r2SCAN gives V2ScO4 in I4_1/amd, tetragonal an average spin moment per V atom including induced moments of 2.36 Bohr magnetons.